YBiCu2O4 (P-3m1), 1/1 SL; DFT-PBEsol; hole effective mass (harmonic mean over directions) 1.592 m_e; median energy of optical excitations 4.926 eV
AgCuAl6 (Cmmm); DFT-PBEsol; bulk modulus K 97 GPa
K2BaSnI6 (R3); DFT-r2SCAN; lowest zone-center optical phonon frequency (negative if imaginary) 28.22 cm-1
vanadium(IV) telluride (P63mc); rVV10; enthalpy of formation -0.24 eV/atom
Na3HF2 (P-3m1); DFT (LDA); enthalpy of formation -2.02 eV/atom
Be4CdTe5 (I-4m2); DFT-PBEsol (remark: without LO-TO splitting); highest optical phonon frequency at Γ 516 cm-1
zirconium disulphide (R-3m), (0001) plane strained biaxially by +3%; r2SCAN+D3(BJ); V/N 24.2 Å³/atom
HfZrInGa (P4mm); SevenNet-l3i5 (machine-learned potential) (remark: doubtful: it relaxed to a cell whose proportions differ from the given one's by over 8%); bulk modulus K 94 GPa
NaHBrI (Pm); MVS (remark: doubtful); hole effective mass (harmonic mean over directions) 1.108 m_e
Nb3Au (Pm-3n), (110) plane strained biaxially by +1%; PET-MAD-S 1.6 (machine-learned potential) (remark: without LO-TO splitting); highest optical phonon frequency at Γ 269 cm-1
potassium lanthanum sulfide (P63/mmc); DFT-HSE06; calculated minimum direct band gap 3.780 eV; hole effective mass (harmonic mean over directions) 1.392 m_e
BAl3N2As2 (P3m1); DFT (LDA); V/N 14.0 Å³/atom